{"formula": "aqueous cleavage of the Si-O bond of Si(OSi(OH)3)F2-OSi(OH)3 (a cluster model of SiO2) by HF", "case": "associative attack at 1 molar etchant, with 3 more water molecules included explicitly", "xc": "PBE0-D3(BJ)/SMD//B3LYP-D4", "remark": "this method missed its lab check", "maximum Gibbs energy rise from the reactants or any minimum to a later transition state at 25 °C [kJ mol⁻¹]": 35.5, "log10(k_Eyring/s⁻¹) per bond at 25 °C with 1 mol/L etchant": 6.6}
{"formula": "a-SiO2 surface, OH coverage 4.1 nm⁻²", "case": "reaction O-SiH(NMe2)2* → O-SiH2(NMe2)* + MeN=CH2 (β-hydride elimination; following O-H* + SiH(NMe2)3 → O-SiH(NMe2)2* + HNMe2; the grafted Si is bonded to one O of the surface), surface cell area 1.45 nm²", "xc": "r2SCAN+rVV10", "remark": "one patch of a glass that a learned potential made", "Bader charge of the reacting Si atom at the transition state [e]": 2.97, "Bader charge of the reacting N atom at the transition state [e]": -1.40, "Bader charge of the reacting C atom at the transition state [e]": 0.42, "Bader charge of the reacting H atom at the transition state [e]": -0.28}
{"formula": "Si(100)-(2×1) passivated with one Cl per dimer atom (two per dimer)", "case": "etch step (*Si)2GeCl2 + HCl(g) → (*Si)GeCl3 + *SiH (HCl breaking the Ge-Si back bond; once the site has reacted with 1 Cl2; Ge in place of the reacting Si atom), surface unit cell of 1.18 nm²", "xc": "rev-vdW-DF2//r2SCAN+rVV10", "remark": "not checked against measurements; includes the strain of a crowded layer", "pre-reaction adsorption energy, negative for a bound state [eV]": -0.27, "reaction energy referenced to the separated reactants [eV]": -0.57}
{"formula": "amorphous InGaZnO4", "case": "O atom (bonded to 1 In, 2 Ga and 1 Zn; to 2 Ga and 1 Zn without the defect; 3.69 Å from the defect) at interstitial H (charge -1; as H on metal; nearest metals In at 1.7 Å, Ga at 1.9 Å, Ga at 2.9 Å, In at 3.4 Å and In at 3.5 Å)", "xc": "r2SCAN meta-GGA", "remark": "such values missed their lab check; a learned potential made the glass; usually not the lowest form at this charge", "¹⁷O C_Q [MHz]": 1.42, "electric-field-gradient (EFG) asymmetry η": 0.47}
{"formula": "hydroxylated monoclinic HfO2 (-111) facet with 2.3 terminal OH and 2.3 μ-OH groups per nm²", "case": "O atom (bonded to H and C; donating an H bond to O) of intact adsorbed tBuCOOH, adsorbate coverage of 0.76 per nm²", "xc": "PBEsol ΔSCF on r2SCAN+rVV10 geometries", "remark": "its lab check passed, but had no case like this; at best metastable, as a reacted form is lower", "O 1s BE (vs. E_vac of the adsorbate-free surface, one-point calibration to experiment) [eV]": 538.01, "O 1s relative binding energy (substrate line set to zero) [eV]": 2.66}
{"formula": "bare Ir(111) slab", "case": "O atom (bonded to C and Si, and to Ir of the surface; one of 2 alike) of intact adsorbed Si(OEt)4, adsorbate coverage of 0.98 per nm²", "xc": "r2SCAN on r2SCAN+rVV10 geometries", "Bader charge on O in the ground state [e]": -1.34, "final-state partial charge on O from Bader analysis, including the charge of the core hole [e]": -0.81, "screening electrons gained by the adsorbate with the core hole (Bader count, which overstates charge transfer)": 0.37}
{"formula": "substitutional hydrogen on an oxygen site, H_O, in amorphous indium tin zinc oxide (In:Sn:Zn = 3:1:2)", "case": "defect charge +1, H bridging two In at 1.96 and 2.12 Å, H to nearest O 2.62 Å", "xc": "r2SCAN meta-GGA", "remark": "a learned potential made the glass; this method's wavenumbers just missed their lab check", "frequency of the highest harmonic H mode [1/cm]": 1068, "net Bader charge of H [e]": -0.48}
{"formula": "gaseous Hf(NH2)3", "case": "name: triamidohafnium", "xc": "binary-encounter-Bethe (BEB) theory on Hartree-Fock orbitals with an ωB97M-V threshold", "remark": "not checked against measurements; Hartree-Fock's electronic state may differ from DFT's", "Maxwellian electron-impact ionization rate coefficient at Te = 2 eV [m³/s]": 1.5e-15, "Maxwellian electron-impact ionization rate coefficient at Te = 3 eV [m³/s]": 6.6e-15, "Maxwellian electron-impact ionization rate coefficient at Te = 5 eV [m³/s]": 2.7e-14, "Maxwellian electron-impact ionization rate coefficient at Te = 10 eV [m³/s]": 1.1e-13}
{"formula": "Al,Ti-codoped polar orthorhombic (Pca2_1) HfO2 with Al on 6.25% and Ti on 3.12% of the cation sites and compensating vacancies on 1.56% of the O sites", "case": "σ = 0, one Hf29Al2TiO63 SQS supercell, coherent polarization reversal with polar/spacer layer exchange", "xc": "r2SCAN+rVV10", "mean anion–cation relative displacement [Å]": 0.465, "average effective charge carried by an anion during switching [e]": -1.94}
{"formula": "complexation reaction [Fe(C2O4)(H2O)4]⁺ + C2O4²⁻ → [Fe(C2O4)2(H2O)2]⁻ + 2 H2O in water", "case": "ligand, in any protonation state: oxalate", "xc": "r2SCAN-D4/SMD//B3LYP-D4 with no outer waters", "remark": "the same calculation in ωB97M-V/SMD missed its lab check; the method's mean absolute error on like measurements is 8.8 log units", "log10 of the complex formation constant at 25 °C": 21.0}
{"formula": "an isolated pair of neutral H and Al atoms", "case": "lowest electronic state found, relative to the separate atoms", "xc": "scalar-relativistic CCSD(T)", "remark": "not checked against measurements", "V(r = 0.05 Å) [eV]": 2741.1, "V(r = 0.07 Å) [eV]": 1768.9, "V(r = 0.1 Å) [eV]": 1072.4, "V(r = 0.125 Å) [eV]": 762.0, "V(r = 0.15 Å) [eV]": 563.9, "V(r = 0.2 Å) [eV]": 335.3}
{"formula": "surface reaction NH3_ads + Cl_ads → NH2_ads + HCl_ads on Ru/Si-terminated CsCl-structure RuSi(110)", "xc": "harmonic transition-state theory on optB88-vdW//rev-vdW-DF2", "remark": "the same calculation in rev-vdW-DF2 missed its lab check on barriers", "log10 of the forward reaction rate per site in s⁻¹ at unit coverages and 200 °C": -0.7, "log10 of the forward reaction rate per site in s⁻¹ at unit coverages and 300 °C": 1.5, "log10 of the forward reaction rate per site in s⁻¹ at unit coverages and 400 °C": 3.0, "log10(k_rev/s⁻¹) at 300 °C, per site at unit coverages": 10.8}
{"formula": "zinc-blende Si0.5Ge0.5", "sg": "F-43m, no. 216", "case": "P–H complex (P_Ge–H_i), alloy with ordered site occupancies, energetically preferred defect structure taken separately for each charge", "xc": "HSE06 hybrid DFT", "remark": "not checked against measurements", "formation energy relative to the unstrained crystal at -1.5% hydrostatic volume strain, defect charge 0 [meV]": -6, "formation energy relative to the unstrained crystal at +1.5% hydrostatic volume strain, defect charge 0 [meV]": 2, "change in defect formation energy at -2% biaxial strain in the (001) plane, most favorable orientation, charge state 0 [meV]": -20, "change in defect formation energy at +2% biaxial strain in the (001) plane, most favorable orientation, charge state 0 [meV]": -5, "formation enthalpy change of the defect in charge state 0 with uniaxial loading along [110] to -1% strain, preferred orientation [meV]": -19, "formation enthalpy change of the defect in charge state 0 with uniaxial loading along [110] to +1% strain, preferred orientation [meV]": -18}
{"formula": "amorphous In-Ga oxide (In:Ga = 1:1)", "case": "In atom (with a share of the trapped electrons; neighbours O at 2.11, 2.16, 2.24, 2.25 and 2.28 Å; nearest metal In at 2.91 Å; 2.39 Å from the defect) at an O vacancy holding one H (charge -1; as H on metal; the missing O was bonded to 3 In and 1 Ga; nearest metals In at 2.0 Å, Ga at 2.1 Å, In at 2.2 Å, In at 2.4 Å and Ga at 3.2 Å)", "xc": "HSE06 on r2SCAN geometries", "remark": "such values missed their lab check, which had only other elements; a learned potential made the glass; it may ionize in a larger cell; metals trap two of the electrons, and in HSE06 such forms are almost never as stable as charge +1", "¹¹⁵In quadrupolar coupling constant C_Q [MHz]": -135, "electric-field-gradient (EFG) asymmetry η": 0.40}
{"formula": "wet chemical oxidation of the Si-Si bond of Si(SiH3)2(OH)-SiH3 (Si cluster model) with aqueous H2O2", "case": "extra explicit H2O: 2, etchant: 1 mol/L, reaction type: multistep oxidation", "xc": "ωB97M-V/SMD//B3LYP-D4", "remark": "this method missed its lab check", "maximum Gibbs energy rise from the reactants or any minimum to a later transition state at 25 °C [kJ mol⁻¹]": 108.3, "log10(k_Eyring/s⁻¹) per bond at 25 °C with 1 mol/L etchant": -6.2, "log_10 of the per-bond second-order Eyring rate constant (M⁻¹ s⁻¹) at 25 °C in the dilute limit": -6.2}
{"formula": "reaction cyclo[CCCHCHCHCH]* → CCHCHCHCHC* on Si-terminated TiSi(210) (axes b < c < a)", "xc": "RPBE//rev-vdW-DF2", "remark": "not checked against measurements", "reaction energy at infinite separation of the adsorbed species [eV]": 0.34}
{"formula": "(2,4-dimethylpentadienyl)(ethylcyclopentadienyl)ruthenium adsorbed on β-Si3N4(0001) with 6.0 F and 6.0 NH per nm²", "case": "coverage 0.67 × 10¹⁴ cm⁻², molecular state", "xc": "r2SCAN+rVV10", "adsorption-induced deformation energy of the surface [eV]": 0.01, "adsorbate contribution to the deformation energy [eV]": 0.05, "interaction energy (E_int) of the distorted fragments, adsorbate and surface [eV]": -0.72, "nonlocal dispersion contribution to the adsorption energy [eV]": -0.54}
{"formula": "adsorbed O adatom on a free-standing single puckered layer of SnS", "xc": "dielectric-dependent range-separated hybrid r2SCAN", "remark": "one charge is never the lowest in HSE06 (negative U); such values missed their lab check", "(0/-) thermodynamic transition level above the valence band edge [eV]": 2.35, "(0/-) thermodynamic transition level below the conduction band edge [eV]": 0.73, "vacuum-referenced (0/-1) charge transition level [eV]": -3.32}
{"formula": "gaseous Rh(PF3)2⁺", "case": "singlet, cation of: bis(trifluorophosphine)rhodium", "xc": "ωB97M-V//ωB97X-D3(BJ)", "Eel(S = 1) − Eel(S = 0) [eV]": 0.46}
{"formula": "crystalline germanium (Fd-3m) doped to 1.4×10²¹ cm⁻³ with substitutional aluminum (3.12 atomic percent)", "case": "neutral dopants arranged periodically, fixed undoped r2SCAN cell, without spin-orbit interaction, Ec evaluated at L", "xc": "LAK on r2SCAN geometries", "remark": "not checked against measurements", "root-mean-square matrix element for hole scattering by dopants, multiplied by the cell volume, at wavevector transfer 0.78 Å⁻¹ and 0.40 eV from the band edge [eV Å³]": 69}
{"formula": "titanium disilicide", "sg": "Fddd, no. 70", "case": "Si-site Au", "xc": "r2SCAN meta-GGA", "remark": "not checked against measurements", "dissolution energy of Au with elemental bulk Au and Si as reference states [eV]": 1.75}
{"formula": "V_O near the a-HfO2/a-InGaZnO4 interface", "case": "interface 1, depth 0.0 Å into a-HfO2, CN(Hf) = 2, CN(In) = 1, CN(Zn) = 1", "xc": "HISS", "remark": "one site in one model; a metastable level in HSE06; includes a wider rearrangement of the stack; not converged with the cell's size; the same calculation in HSE06 missed its lab check", "E(+1/0) − EV, with EV of amorphous InGaZnO4 [eV]": 3.29}
{"formula": "intermediate complex in the ligand exchange IrF6 + Al(CH3)3 → Ir(CH3)F5 + Al(CH3)2F in the gas phase", "case": "quartet, whose only reacting bonds are the old Ir-F and the new Al-F", "xc": "ωB97X-D3(BJ)", "scissile Ir–F bond distance [Å]": 2.00, "MBO(Ir–F) for the bond broken during the reaction": 0.45, "scissile Al–C bond distance [Å]": 4.53, "MBO(Al–C) for the bond broken during the reaction": 0.00, "d(Ir–C) for the bond formed by the reaction [Å]": 4.02, "MBO(Ir–C) for the bond formed during the reaction": 0.03}
{"formula": "Si–F hydrolysis of SiH3-F (aqueous, HF-assisted)", "case": "associative attack at 1 molar etchant, with 3 more water molecules included explicitly", "xc": "DLPNO-CCSD(T)/CBS//B3LYP-D4 plus ωB97M-V/SMD solvation", "remark": "this method missed its lab check", "ΔG of the reactant complex vs. separated reactants (25 °C) [kJ mol⁻¹]": 30.5, "ΔG(INT) vs. separated reactants (adduct, 25 °C) [kJ mol⁻¹]": 27.8, "ΔG‡ of TS2 (Si–F scission with 5 H transfers, 25 °C) measured from the separated reactants [kJ mol⁻¹]": 75.3, "Gibbs free energy of the product complex relative to the separated reactants at 25 °C [kJ mol⁻¹]": 57.7}
{"formula": "Cu", "sg": "Fm-3m", "case": "free-standing 0.41 nm thick (111) film, 2 atomic layers, 300 K, current along [10-1]", "xc": "r2SCAN meta-GGA", "remark": "not checked against measurements", "ballistic conductance per unit width for a Fermi level shift of -0.2 eV [G₀/nm]": 6.37, "ballistic conductance per unit width for a Fermi level shift of -0.1 eV [G₀/nm]": 6.82, "ballistic conductance per unit width for a Fermi level shift of +0.1 eV [G₀/nm]": 7.10, "ballistic conductance per unit width for a Fermi level shift of +0.2 eV [G₀/nm]": 7.36}
{"formula": "gaseous Mn(OH)2⁺", "case": "quintet, cation of: dihydroxomanganese", "xc": "ωB97X-D3(BJ)", "net Hirshfeld charge on the Mn atom [e]": 1.00, "sum of the O and H Hirshfeld charges in each hydroxo ligand [e]": 0.00, "Mn Hirshfeld spin population": 3.85, "ρ_spin per OH ligand (Hirshfeld)": 0.08}
{"formula": "gas-phase reaction of Zn(C2H5)2 with CH3CH(CH3)OH to form Zn(CH3CH(CH3)O)(C2H5) by proton transfer and C2H6 elimination", "xc": "ωB97X-D3(BJ)", "length of the newly formed Zn–O bond in the first product [Å]": 1.78, "Mayer bond order of the first product's new zinc–oxygen bond": 0.89, "partial atomic charge (Hirshfeld) on Zn in product 1 [e]": 0.53, "new H–C bond length in the second product [Å]": 1.10, "second-product Mayer bond order for the newly created H–C bond": 0.98}
{"formula": "hydrolysis of the Ge–S bond in the GeS2 cluster model GeH2(OH)-SGeH3 by H2O in aqueous solution", "case": "associative reaction in pure water with 3 more waters included explicitly", "xc": "PBE0-D3(BJ)/SMD//B3LYP-D4", "remark": "this method missed its lab check", "ΔG of the reactant complex vs. separated reactants (25 °C) [kJ mol⁻¹]": 11.9, "G(TS1) − ΣG(isolated reactants) at 25 °C (Ge–O bond formation and 3 H transfers) [kJ mol⁻¹]": 82.5, "ΔG(INT) vs. separated reactants (adduct, 25 °C) [kJ mol⁻¹]": 83.8, "Gibbs free energy of the product complex relative to the separated reactants at 25 °C [kJ mol⁻¹]": 41.2}
{"formula": "the reaction Al(N(CH3)2)3Cl* → Al(N(CH3)2)3* + Cl* on Al-terminated θ-CuAl2(001)", "xc": "r2SCAN+rVV10//rev-vdW-DF2", "remark": "the same calculation in rev-vdW-DF2 missed its lab check", "activation barrier relative to the adsorbed reactant [eV]": 1.06}
{"formula": "the gas-phase dissociative ionization e⁻ + Co(CO)2(NO)(N2) → Co(CO)(NO)(N2)⁺ + CO + 2 e⁻", "xc": "r2SCAN-D4//ωB97X-D3(BJ)", "remark": "not checked against measurements", "Eth (thermochemical, 0 K) [eV]": 9.56}
{"formula": "gaseous BiF4⁻", "case": "singlet, anion of: bismuth tetrafluoride", "xc": "ωB97X-D3(BJ)", "vibrational zero-point energy [eV]": 0.161, "harmonic frequency of the softest vibrational mode [1/cm]": 71, "highest harmonic vibrational frequency [1/cm]": 551}
{"formula": "β-gallium oxide", "case": "Ga-site Nb, at the 4i position with 6 O nearest neighbours at 2.00 Å on average", "xc": "DD-RSH-CAM", "remark": "a lower state may be missing", "ZPL for capture of a valence-band hole (initial charge state +1) [eV]": 3.93, "relaxation energy E_rel (hole capture, initial charge +1) [eV]": 1.15, "mean phonon energy Eph for capture of a hole by the +1 charge state [meV]": 78, "lower bound on the HR factor for hole capture at charge +1": 14.7, "classical hole capture barrier (q = +1) [eV]": 1.68, "photoluminescence peak energy for radiative recombination of a valence-band hole with the defect in charge state +1 [eV]": 2.78}